DFT results

- MnReIr₈ in P4/m, spins up-up-down: r2SCAN (remark: doubtful) energy relative to the solution from a ferromagnetic initial guess 10.88 meV per Mn atom
- Zr₂Mn₆B in Fm-3m, spins 120° order: WC (remark: doubtful: it includes the strain energy of another functional's geometry) energy relative to the solution from a ferromagnetic initial guess 90.36 meV per Mn atom
- MnSe in P6₃/mmc, spins up-down-up-down: HISS (remark: doubtful: the result may owe much to the strain of another method's geometry) energy relative to the solution from a ferromagnetic initial guess -241.4 meV per Mn atom
- MnTiSb₂ in P-3m1, spins up-up-down: r2SCAN (remark: doubtful) energy relative to the solution from a ferromagnetic initial guess 103.3 meV per Mn atom
- CaMnRuSi2 in I-4m2, spins up-up-down: HSE06 (remark: doubtful) energy relative to the solution from a ferromagnetic initial guess 149.9 meV per Mn atom
- MnAlGe in Pmmn, spins up-up-down-down: HISS (remark: doubtful: it includes the strain energy of another functional's geometry) energy relative to the solution from a ferromagnetic initial guess 12.93 meV per Mn atom
- MnSnGe in I4mm, spins up-up-down-down: LDA (remark: doubtful) energy relative to the solution from a ferromagnetic initial guess 43.25 meV per Mn atom
- CMn₂ in C2/m, spins up-up-down-down: HSE06 (remark: doubtful: it includes the strain energy of another functional's geometry) energy relative to the solution from a ferromagnetic initial guess 57.31 meV per Mn atom
- LiMnAu2 in Fm-3m, spins up-up-down-down: PBEsol+SOC (remark: doubtful) energy relative to the solution from a ferromagnetic initial guess 22.87 meV per Mn atom
- YMnC₂ in Cmcm, spins 90° spiral: r2SCAN (remark: doubtful) energy relative to the solution from a ferromagnetic initial guess 110.6 meV per Mn atom
- Mn2PtAl3 in Pmmm, spins up-down-up-down: LDA (remark: doubtful: it includes the strain energy of another functional's geometry) energy relative to the solution from a ferromagnetic initial guess -2.457 meV per Mn atom
- TiMn2Pt in P4/mmm, spins up-down-up-down: MS-PBEl (remark: doubtful) energy relative to the solution from a ferromagnetic initial guess 272.4 meV per Mn atom
- Cu2MnSbS4 in Fmm2, spins 120° spiral: PBEsol (remark: doubtful) energy relative to the solution from a ferromagnetic initial guess 49.22 meV per Mn atom
- ZrNbMn₄ in F-43m, spins up-up-down-down: r2SCAN (remark: doubtful) energy relative to the solution from a ferromagnetic initial guess -72.11 meV per Mn atom
- Mn₃Si in P6₃/mmc, spins up-up-down: HSE06 (remark: doubtful: it includes the strain energy of another functional's geometry) energy relative to the solution from a ferromagnetic initial guess -133.7 meV per Mn atom
- Rb₂MnCl₆ in Fm-3m, spins up-up-down-down: HSE06+SOC (remark: doubtful: the k-mesh, or the interpolation on it, may be too coarse) energy relative to the solution from a ferromagnetic initial guess -14.36 meV per Mn atom
- Mn₂GeCl₆ in C2/m, spins 90° spiral: CAM-B3LYP (remark: doubtful: the k-mesh, or the interpolation on it, may be too coarse) energy relative to the solution from a ferromagnetic initial guess -12.32 meV per Mn atom
- PbMnWO₆ in P312, spins up-up-down-down: HSE06 (remark: doubtful: the k-mesh, or the interpolation on it, may be too coarse) energy relative to the solution from a ferromagnetic initial guess 0.600 meV per Mn atom
- ScTiMn4 in F-43m, spins up-up-down-down: LDA (remark: doubtful: it includes the strain energy of another functional's geometry) energy relative to the solution from a ferromagnetic initial guess -2.051 meV per Mn atom
- ScMnAsO in P4/nmm, spins up-up-down-down: SCAN+rVV10 (remark: doubtful: it includes the strain energy of another functional's geometry) energy relative to the solution from a ferromagnetic initial guess -166.7 meV per Mn atom
- KNaMnCl₆ in C2, spins 120° spiral: PBEsol+U (remark: doubtful) energy relative to the solution from a ferromagnetic initial guess -0.184 meV per Mn atom
- Ge2MnSe4 in C2/m, spins 120° spiral: optB86b-vdW (remark: doubtful) energy relative to the solution from a ferromagnetic initial guess 17.50 meV per Mn atom